DFT results

compound & space group & case & theory & result \\
\hline
CoPt$_3$Ni$_2$(100) surface & C2/m & 12.9 Å thin film & SevenNet-l3i5 (machine-learned potential) & surface energy 1.53 J/m² \\
Ta$_2$FeB$_2$ & P4/mbm & substitutional Ga on the B site, site fraction 1/12 & r²SCAN & substitution energy 2.76 eV \\